Simulation summary

| Formula | Symmetry | Case | Theory | Remark | Surface energy [J/m²] |
|---|---|---|---|---|---|
| YK₂O₂ | P-3m1, #164 | (01-13) slab | r2SCAN | - | 0.26 |
| TcNb₅Hf₂ | Pmm2, #25 | (0 1 0) slab | r2SCAN | - | 2.21 |
| W₂Zr₃N₈ | Cmce, #64 | (0 1 1) slab | r2SCAN | may be polar | 1.75 |
| Cd₂Hg | I4/mmm, #139 | (2 1 1) slab | r²SCAN+rVV10 | - | 0.71 |
| IrAlTeO₆ | P4₂nm, #102 | (1 1 1) slab | r2SCAN | may be polar | 1.48 |
| half-Heusler TaFeSb | F-43m | (111) surface, no spin | r2SCAN | may be polar | 2.17 |
| half-Heusler IrNbGe | - | (1 1 1) slab | r2SCAN | may be polar | 2.13 |
| Th₃As₄ | P4/nmm, #129 | (1 1 0) slab | r2SCAN | - | 0.88 |
| Ni2GaO4 | Pmma | (001) surface | r2SCAN | may be polar | 1.21 |
| SiBCP | R3m, #160 | (01-18) slab | r²SCAN+rVV10 | may be polar | 2.42 |
| BaMg3Ag2 | P6/mmm | (30-31) surface | r2SCAN | - | 0.68 |
| Bi₂Pb₃Te₆ | Fddd, #70 | (0 0 1) slab | r²SCAN+rVV10 | - | 0.36 |
| Sr3AgHBrF3 | Pmmn | (001) surface | r2SCAN | - | 0.08 |
| ReOs3 | P63/mmc | (0001) surface | r2SCAN | - | 3.20 |
| Tl₃AuZrHfLu₂ | P4mm, #99 | (1 0 3) slab | r2SCAN | - | 1.07 |
| Cu37Ga9Si6 | R3m | (01-12) surface | r2SCAN | - | 1.29 |
| Cs2PbGe | I-4c2 | (112) surface | r2SCAN | - | 0.16 |
| BiCa₈Li₂Na₂Sb₃O₄ | Pmmm, #47 | (1 0 2) slab | r²SCAN+rVV10 | - | 1.00 |
| CdAg₂GeTe₄ | I-4, #82 | (2 1 3) slab | r²SCAN+rVV10 | may be polar | 0.46 |
| Ga₄In₄Tl₂Te₁₉ | P-4, #81 | (1 2 0) slab | r2SCAN | - | 0.22 |
| Zn₁₅CdAg₅Cu₁₅Mg₄ | R-3m, #166 | (01-15) slab | r2SCAN | - | 1.03 |
| AgCsSe | Cmcm, #63 | (1 0 0) slab | r²SCAN+rVV10 | - | 0.24 |
| Rb6PdGe4Cl24 | C2/m | (001) surface | r²SCAN+rVV10 | - | 0.09 |
| TiOBr2 | Imm2 | (010) surface | r²SCAN+rVV10 | - | 0.13 |
| Mo₂W₂Ta₅B₂ | Cmmm, #65 | (1 0 1) slab | r2SCAN | - | 3.10 |
| Sn₇In₂AuIr₈Ta₉ | I-4m2, #119 | (0 0 1) slab | r2SCAN | may be polar | 1.90 |
| Ge₃P₄ | Pnma, #62 | (1 1 0) slab | r2SCAN | may be polar | 0.48 |
| TiHfPb₂O₆ | R3m, #160 | (01-12) slab | r2SCAN | perhaps lowered by a distortion | 0.97 |
| Ga₆Se₅S₄ | Pmmn, #59 | (0 0 1) slab | r²SCAN+rVV10 | - | 0.13 |
| Pb₃Sb₄O₉ | R3, #146 | (02-21) slab | r2SCAN | - | 0.33 |
| Fe₅SiB₂ | I4/mcm, #140 | (2 1 1) slab | r2SCAN | - | 2.46 |
| AlCo₃Si₅ | Imm2, #44 | (1 0 1) slab, no spin | r2SCAN | - | 1.67 |